Calculated properties

We ran r²SCAN+SOC on a (110)-oriented surface of MgHf2Zr in P4mm (4.4-Å-thick slab) (remark: doubtful: it includes the strain energy of another functional's geometry) and found that its specific surface energy is 1.53 J/m2.
When Rb2NaMnH6 in P-3m1 is calculated with r²SCAN+SOC, the effective mass of electrons is 1.34 m₀.